First-principles data

Compound  Symmetry  System  Method  Remark  Result
cubic ZrAuGa  F-43m  -  DFT (r2SCAN)  -  hole effective mass m_h* harmonically averaged over directions 0.556 m_e; Voigt–Reuss–Hill shear modulus 54.28 GPa; Young's modulus E in the Hill approximation 142.8 GPa; c11 180.2 GPa; c12 103.4 GPa; c44 68.45 GPa
rhombohedral Ag₂Cu₇  R-3  palladium on the copper site (next to 6 Ag and 6 Cu), 1 of 28 replaced  PET-OMAD-S (machine-learned potential)  -  substitutional energy -0.3 eV
NiAs-type SnCu  -  palladium on the tin site, 1 of 16 replaced  hybrid DFT (HSE06)  -  D(E) averaged from about 0.4 eV below to about 0.4 eV above E_F 0.299 states/eV per atom
orthorhombic MgMnSn₄  Fmmm  iron on the manganese site, 1 of 4 replaced  DFT (r2SCAN)  -  D(E) averaged from about 0.4 eV below to about 0.4 eV above E_F 0.460 states/eV per atom; degree of spin polarisation around E_F -1.85 %; cell spin magnetic moment 0.843 μB; highest spin moment of any atom 3.666 μB
orthorhombic YTiVIr₂  F222  -  r2SCAN+SOC  -  D(E) averaged from about 0.4 eV below to about 0.4 eV above E_F 0.712 states/eV per atom
YWO4  C2/c  (010) surface, 10.9 Å film  DFT (r2SCAN)  -  WF 3.5 eV
tetragonal CuPN₂  I-42d  niobium on the copper site, 1 of 10 replaced  r2SCAN+rVV10  -  cell spin magnetic moment 4 μB; highest spin moment of any atom 1.675 μB
(110)-oriented tetragonal Hf₃TaRh₂ surface  P4/mmm  thickness t = 4.6 Å  optB88-vdW  -  WF 3.6 eV
rhombohedral BeCdZn₂S₄  R3m  phosphorus on the sulfur site (next to 1 Be and 3 Zn), 1 of 16 replaced  DFT (r2SCAN)  -  unit-cell parameter a 3.779 angstrom; c-axis length 38.09 angstrom; average distance from the dopant site to its 4 nearest neighbors 2.258 angstrom; atomic volume change ΔΩ/Ω_0 0.116 %
trigonal Ni₂Au₃CuSn₆  P-3m1  neutral gold on the tin site (site 3 of 3), 36-atom supercell, referenced to the pure elements  r2SCAN+rVV10+SOC  doubtful: it includes the strain energy of another functional's geometry  E_form 0.9 eV
Pd3Ni3In14  R3m  -  DFT-PBEsol  -  D(E) averaged from about 0.4 eV below to about 0.4 eV above E_F 0.264 states/eV per atom
tetragonal Zr₂Ti₄CrN₇  I4/mmm  manganese on the titanium site (site 1 of 2), 25% Mn substitution  DFT (r2SCAN)  not the ground state  unit-cell parameter a 3.085 angstrom; c-axis length 30.55 angstrom; average distance from the dopant site to its 6 nearest neighbors 2.209 angstrom; atomic volume change ΔΩ/Ω_0 0.665 %
tetragonal Cu₃Zn  I4/mmm  cadmium on the zinc site, 1 of 9 replaced  hybrid DFT (HSE06)  -  D(E) averaged from about 0.4 eV below to about 0.4 eV above E_F 0.227 states/eV per atom
trigonal Y₉Al₃N₂  P-3m1  neutral missing yttrium atom (13-fold site), 28-atom supercell, referenced to the pure elements  PET-OMat-S (machine-learned potential)  -  E_form 1.7 eV
TiPd4  I4/m  (110) surface, 13.1 Å film  hybrid DFT (HSE06)  doubtful: it includes the strain energy of another functional's geometry  surface energy γ 1.6 J/m^2
orthorhombic Ca₂Cu₃O₅  Cmmm  -  hybrid DFT (HSE06)  -  calculated energy gap 0.0 eV